DFT results

the reaction Mo(N(CH3)2)4* → Mo(N(CH3)2)3* + N(CH3)2* on Mo/Si-terminated tetragonal MoSi2(110) was studied in rev-vdW-DF2 (remark: this method missed its lab check), where its activation barrier from the adsorbed reactant equals 1.06 eV and its energy of the transition state relative to the gas-phase reactant equals -3.08 eV.
Se on O's site in monoclinic ZrO2 (P21/c) (on the O site with 3 Zr neighbours at a mean 2.09 Å, net spin 0 μB at charge +2 and 1 μB at charge +1, in a metastable form at charge +2) was studied in HISS (remark: it has rearranged away from the named sites; one charge is never the lowest (negative U); the host also self-traps holes; such values missed their lab check), where its vertical emission energy if radiative (hole capture at charge +1) equals 1.06 eV and its vertical photoionization energy (hole release from charge +2) equals 5.36 eV.